First-principles data

compound & system & functional & remark & Arrhenius activation energy of molecular desorption at 400 °C [eV] & base-10 logarithm of the rate constant for desorption of the intact molecule in s⁻¹ at 250 °C & base-10 logarithm of the rate constant for desorption of the intact molecule in s⁻¹ at 400 °C & base-10 logarithm of the rate constant for desorption of the intact molecule in s⁻¹ at 550 °C \\
\hline
methylated amorphous SiO2 (a model of SiOCH), with 2.8 Si-CH3 and 1.4 OH per nm² & MoCl5 adsorbed on a full inhibitor layer of butylphosphonic acid (bound by BuPO3H2 + OH* → PC4H10O3* + H2O; 0.7 per nm²), 1.45 nm² cell & transition-state theory on rev-vdW-DF2//r2SCAN+rVV10 & not checked against measurements; one patch of a glass that a learned potential made; the slab may have a lower form; with estimated vibrations & 1.28 & 5.4 & 8.2 & 9.9 \\